Calculated properties

formula & space group & functional & result \\
\hline
BiCsSiS4 & No. 14 & r2SCAN meta-GGA & splitting between the lowest and next conduction bands at the conduction band minimum 0.06 eV; closest approach in energy of the top valence band to the next lower band around the VBM 0.00 eV; mh* along the lightest direction 2.81 m₀; largest principal effective mass of holes 26.01 m₀; energy separation between the VBM and the opposite-spin valence band edge 0.00 eV; splitting between the top two valence bands at the VBM 0.08 eV \\
Ca2Al2O5 & Ima2 & r²SCAN+rVV10 & splitting between the lowest and next conduction bands at the conduction band minimum 1.83 eV; closest approach in energy of the top valence band to the next lower band around the VBM 0.40 eV; mh* along the lightest direction 0.67 m₀; energy separation between the VBM and the opposite-spin valence band edge 0.00 eV; splitting between the top two valence bands at the VBM 0.53 eV \\
holmium chromium oxide Ho3CrO6 & No. 148 & r²SCAN+rVV10 & splitting between the lowest and next conduction bands at the conduction band minimum 0.25 eV; closest approach in energy of the top valence band to the next lower band around the VBM 0.00 eV; mh* along the lightest direction 6.29 m₀; largest principal effective mass of holes 6.70 m₀; energy separation between the VBM and the opposite-spin valence band edge 0.16 eV; splitting between the top two valence bands at the VBM 0.23 eV \\
KLaSiS4 & P21 & r2SCAN meta-GGA & splitting between the lowest and next conduction bands at the conduction band minimum 0.43 eV; closest approach in energy of the top valence band to the next lower band around the VBM 0.11 eV; mh* along the lightest direction 0.36 m₀; energy separation between the VBM and the opposite-spin valence band edge 0.00 eV; splitting between the top two valence bands at the VBM 0.26 eV \\
PbSnB2O6 & No. 148 & r2SCAN meta-GGA & splitting between the lowest and next conduction bands at the conduction band minimum 1.68 eV; closest approach in energy of the top valence band to the next lower band around the VBM 0.61 eV; mh* along the lightest direction 1.66 m₀; largest principal effective mass of holes 2.35 m₀; energy separation between the VBM and the opposite-spin valence band edge 0.00 eV; splitting between the top two valence bands at the VBM 0.97 eV \\
holmium osmium oxide Ho6OsO12 & No. 148 & r²SCAN+rVV10 & splitting between the lowest and next conduction bands at the conduction band minimum 4.21 eV; closest approach in energy of the top valence band to the next lower band around the VBM 0.10 eV; mh* along the lightest direction 4.48 m₀; largest principal effective mass of holes 4.69 m₀; energy separation between the VBM and the opposite-spin valence band edge 1.01 eV; splitting between the top two valence bands at the VBM 0.30 eV \\
o-MnHoO3 & - & r²SCAN+rVV10 & splitting between the lowest and next conduction bands at the conduction band minimum 0.93 eV; closest approach in energy of the top valence band to the next lower band around the VBM 0.16 eV; mh* along the lightest direction 1.97 m₀; largest principal effective mass of holes 2.29 m₀; energy separation between the VBM and the opposite-spin valence band edge 0.00 eV; splitting between the top two valence bands at the VBM 0.58 eV \\
Cu2HgSiS4 & Pmn21 & r²SCAN+rVV10 & splitting between the lowest and next conduction bands at the conduction band minimum 0.61 eV; closest approach in energy of the top valence band to the next lower band around the VBM 0.02 eV; mh* along the lightest direction 0.59 m₀; largest principal effective mass of holes 2.22 m₀; energy separation between the VBM and the opposite-spin valence band edge 0.00 eV; splitting between the top two valence bands at the VBM 0.09 eV \\
cubic TiPbO3 & No. 221 & r2SCAN meta-GGA & splitting between the lowest and next conduction bands at the conduction band minimum 0.00 eV; closest approach in energy of the top valence band to the next lower band around the VBM 1.01 eV; mh* along the lightest direction 0.49 m₀; largest principal effective mass of holes 0.49 m₀; energy separation between the VBM and the opposite-spin valence band edge 0.00 eV; splitting between the top two valence bands at the VBM 1.10 eV \\
Sr2SnS4 & Ama2 & r2SCAN meta-GGA & splitting between the lowest and next conduction bands at the conduction band minimum 0.46 eV; closest approach in energy of the top valence band to the next lower band around the VBM 0.00 eV; mh* along the lightest direction 1.59 m₀; largest principal effective mass of holes 2.96 m₀; energy separation between the VBM and the opposite-spin valence band edge 0.00 eV; splitting between the top two valence bands at the VBM 0.13 eV \\
Ga4GeSb2Te & No. 121 & r²SCAN+rVV10 & splitting between the lowest and next conduction bands at the conduction band minimum 0.63 eV; closest approach in energy of the top valence band to the next lower band around the VBM 0.00 eV; mh* along the lightest direction 0.28 m₀; largest principal effective mass of holes 0.31 m₀; energy separation between the VBM and the opposite-spin valence band edge 0.00 eV; splitting between the top two valence bands at the VBM 0.00 eV \\
Ga3SiCN3 & No. 31 & r²SCAN+rVV10 & splitting between the lowest and next conduction bands at the conduction band minimum 1.72 eV; closest approach in energy of the top valence band to the next lower band around the VBM 0.01 eV; mh* along the lightest direction 0.64 m₀; largest principal effective mass of holes 17.97 m₀; energy separation between the VBM and the opposite-spin valence band edge 0.00 eV; splitting between the top two valence bands at the VBM 0.03 eV \\
gittinsite (ZrCaSi2O7) & - & r²SCAN+rVV10 & splitting between the lowest and next conduction bands at the conduction band minimum 0.23 eV; closest approach in energy of the top valence band to the next lower band around the VBM 0.14 eV; mh* along the lightest direction 2.35 m₀; largest principal effective mass of holes 5.56 m₀; energy separation between the VBM and the opposite-spin valence band edge 0.00 eV; splitting between the top two valence bands at the VBM 0.42 eV \\
scheelite-type HfGeO4 & - & r2SCAN meta-GGA & splitting between the lowest and next conduction bands at the conduction band minimum 0.80 eV; closest approach in energy of the top valence band to the next lower band around the VBM 0.00 eV; mh* along the lightest direction 2.29 m₀; largest principal effective mass of holes 29.14 m₀; energy separation between the VBM and the opposite-spin valence band edge 0.00 eV; splitting between the top two valence bands at the VBM 0.00 eV \\
paraelectric NbLiO3 & - & r²SCAN+rVV10 & splitting between the lowest and next conduction bands at the conduction band minimum 1.05 eV; closest approach in energy of the top valence band to the next lower band around the VBM 0.00 eV; mh* along the lightest direction 2.55 m₀; largest principal effective mass of holes 2.65 m₀; energy separation between the VBM and the opposite-spin valence band edge 0.00 eV; splitting between the top two valence bands at the VBM 0.26 eV \\
Ra3GeO5 & No. 140 & r2SCAN meta-GGA & splitting between the lowest and next conduction bands at the conduction band minimum 1.46 eV; closest approach in energy of the top valence band to the next lower band around the VBM 0.00 eV; mh* along the lightest direction 0.83 m₀; energy separation between the VBM and the opposite-spin valence band edge 0.00 eV; splitting between the top two valence bands at the VBM 0.00 eV \\
indium gallium aluminum oxide InGa2AlO6 & No. 15 & r2SCAN meta-GGA & splitting between the lowest and next conduction bands at the conduction band minimum 3.49 eV; closest approach in energy of the top valence band to the next lower band around the VBM 0.29 eV; mh* along the lightest direction 0.89 m₀; largest principal effective mass of holes 26.11 m₀; energy separation between the VBM and the opposite-spin valence band edge 0.00 eV; splitting between the top two valence bands at the VBM 0.56 eV \\
Li2SiF6 & No. 150 & r²SCAN+rVV10 & splitting between the lowest and next conduction bands at the conduction band minimum 2.45 eV; closest approach in energy of the top valence band to the next lower band around the VBM 0.00 eV; mh* along the lightest direction 17.23 m₀; largest principal effective mass of holes 18.9 m₀; energy separation between the VBM and the opposite-spin valence band edge 0.00 eV; splitting between the top two valence bands at the VBM 0.04 eV \\
holmium manganese oxide HoMnO4 & No. 141 & r²SCAN+rVV10 & splitting between the lowest and next conduction bands at the conduction band minimum 0.70 eV; closest approach in energy of the top valence band to the next lower band around the VBM 0.29 eV; mh* along the lightest direction 4.36 m₀; largest principal effective mass of holes 4.50 m₀; energy separation between the VBM and the opposite-spin valence band edge 0.00 eV; splitting between the top two valence bands at the VBM 0.64 eV \\
AlZnBS4 & No. 82 & r2SCAN meta-GGA & splitting between the lowest and next conduction bands at the conduction band minimum 0.30 eV; closest approach in energy of the top valence band to the next lower band around the VBM 0.22 eV; mh* along the lightest direction 1.34 m₀; largest principal effective mass of holes 1.96 m₀; energy separation between the VBM and the opposite-spin valence band edge 0.00 eV; splitting between the top two valence bands at the VBM 0.87 eV \\
In4SiS4 & No. 205 & r2SCAN meta-GGA & splitting between the lowest and next conduction bands at the conduction band minimum 0.79 eV; closest approach in energy of the top valence band to the next lower band around the VBM 0.00 eV; mh* along the lightest direction 1.36 m₀; largest principal effective mass of holes 1.36 m₀; energy separation between the VBM and the opposite-spin valence band edge 0.00 eV; splitting between the top two valence bands at the VBM 0.00 eV \\
cubic perovskite ZrSrO3 & - & r²SCAN+rVV10 & splitting between the lowest and next conduction bands at the conduction band minimum 0.00 eV; closest approach in energy of the top valence band to the next lower band around the VBM 0.00 eV; mh* along the lightest direction 1.93 m₀; largest principal effective mass of holes 1.93 m₀; energy separation between the VBM and the opposite-spin valence band edge 0.00 eV; splitting between the top two valence bands at the VBM 0.00 eV \\
calcium yttrium aluminum oxide CaYAlO4 & No. 107 & r²SCAN+rVV10 & splitting between the lowest and next conduction bands at the conduction band minimum 1.65 eV; closest approach in energy of the top valence band to the next lower band around the VBM 0.12 eV; mh* along the lightest direction 0.80 m₀; energy separation between the VBM and the opposite-spin valence band edge 0.00 eV; splitting between the top two valence bands at the VBM 0.20 eV \\
melilite-type CdBa2Ge2O7 & - & r²SCAN+rVV10 & splitting between the lowest and next conduction bands at the conduction band minimum 2.30 eV; closest approach in energy of the top valence band to the next lower band around the VBM 0.00 eV; mh* along the lightest direction 2.78 m₀; largest principal effective mass of holes 5.98 m₀; energy separation between the VBM and the opposite-spin valence band edge 0.00 eV; splitting between the top two valence bands at the VBM 0.19 eV \\
KBaBiWO6 & F-43m & r²SCAN+rVV10 & splitting between the lowest and next conduction bands at the conduction band minimum 0.39 eV; closest approach in energy of the top valence band to the next lower band around the VBM 1.40 eV; mh* along the lightest direction 0.34 m₀; largest principal effective mass of holes 0.34 m₀; energy separation between the VBM and the opposite-spin valence band edge 0.00 eV; splitting between the top two valence bands at the VBM 1.53 eV \\
silver magnesium aluminum sulfide AgMg2AlS4 & No. 121 & r2SCAN meta-GGA & splitting between the lowest and next conduction bands at the conduction band minimum 0.47 eV; closest approach in energy of the top valence band to the next lower band around the VBM 0.43 eV; mh* along the lightest direction 1.92 m₀; largest principal effective mass of holes 5.46 m₀; energy separation between the VBM and the opposite-spin valence band edge 0.00 eV; splitting between the top two valence bands at the VBM 0.73 eV \\
Ge3P4 & P-43m & r²SCAN+rVV10 & splitting between the lowest and next conduction bands at the conduction band minimum 0.00 eV; closest approach in energy of the top valence band to the next lower band around the VBM 0.00 eV; mh* along the lightest direction 0.38 m₀; largest principal effective mass of holes 0.38 m₀; energy separation between the VBM and the opposite-spin valence band edge 0.00 eV; splitting between the top two valence bands at the VBM 0.62 eV \\
CuMg2InS4 & I-42m & r2SCAN meta-GGA & splitting between the lowest and next conduction bands at the conduction band minimum 1.22 eV; closest approach in energy of the top valence band to the next lower band around the VBM 0.00 eV; mh* along the lightest direction 1.81 m₀; largest principal effective mass of holes 4.21 m₀; energy separation between the VBM and the opposite-spin valence band edge 0.00 eV; splitting between the top two valence bands at the VBM 0.00 eV \\
ZnSiAsP & I212121 & r²SCAN+rVV10 & splitting between the lowest and next conduction bands at the conduction band minimum 0.58 eV; closest approach in energy of the top valence band to the next lower band around the VBM 0.02 eV; mh* along the lightest direction 0.39 m₀; largest principal effective mass of holes 0.46 m₀; energy separation between the VBM and the opposite-spin valence band edge 0.00 eV; splitting between the top two valence bands at the VBM 0.07 eV \\
cesium samarium oxide CsSmO2 & No. 194 & r2SCAN meta-GGA & splitting between the lowest and next conduction bands at the conduction band minimum 0.78 eV; closest approach in energy of the top valence band to the next lower band around the VBM 0.01 eV; mh* along the lightest direction 1.72 m₀; largest principal effective mass of holes 3.49 m₀; energy separation between the VBM and the opposite-spin valence band edge 0.00 eV; splitting between the top two valence bands at the VBM 0.11 eV \\
PdSeO4 & No. 15 & r2SCAN meta-GGA & splitting between the lowest and next conduction bands at the conduction band minimum 0.11 eV; closest approach in energy of the top valence band to the next lower band around the VBM 0.06 eV; mh* along the lightest direction 3.77 m₀; largest principal effective mass of holes 6.98 m₀; energy separation between the VBM and the opposite-spin valence band edge 0.00 eV; splitting between the top two valence bands at the VBM 0.12 eV \\
Ca2Ge3O8 & No. 12 & r2SCAN meta-GGA & splitting between the lowest and next conduction bands at the conduction band minimum 3.04 eV; closest approach in energy of the top valence band to the next lower band around the VBM 0.15 eV; mh* along the lightest direction 2.19 m₀; largest principal effective mass of holes 13.71 m₀; energy separation between the VBM and the opposite-spin valence band edge 0.00 eV; splitting between the top two valence bands at the VBM 0.37 eV \\